Mg_{Au} in Li2AuP (space group No. 194) (25% Mg) was studied in DFT (PBE), where its density of states within about 0.4 eV of the Fermi energy equals 0.139 states/eV per atom.
HfWMo2SeTe7 (space group Pm) was studied in DFT (LDA), where its density of states within about 0.4 eV of the Fermi energy equals 0.348 states/eV per atom.
Pt (space group No. 225) was studied in DFT (PBE) (remark: doubtful), where its density of states within about 0.4 eV of the Fermi energy equals 1.541 states/eV per atom.
Within DFT (PBEsol), Hg_{Al} in Ni4AlAs3 (space group No. 187) (1 in 4) is found to have a density of states within about 0.4 eV of the Fermi energy of 0.540 states/eV per atom.
Neutral Va_{Ge} (site 2 of 5) in SnGe5Si2 (space group No. 156) (32-atom cell) was studied in DFT (LDA), where its density of states within about 0.4 eV of the Fermi energy equals 0.073 states/eV per atom.
P substituting for C (site 3 of 3) in GeSi8C3 (space group P3m1) (1 in 9) was studied in GFN1-xTB (tight binding), where its density of states within about 0.4 eV of the Fermi energy equals 0.200 states/eV per atom.
Within DFT (PBE), In substituting for Ti in Sc3TiN4 (space group Pm-3m) (1 in 4) is found to have a density of states within about 0.4 eV of the Fermi energy of 0.181 states/eV per atom.
PbTa2SiC2Ge2 (space group P2) was studied in DFT (PBE) (remark: doubtful: the average over energy may be far from the value at the Fermi level itself, and can even change the other way), where its density of states within about 0.4 eV of the Fermi energy equals 0.314 states/eV per atom.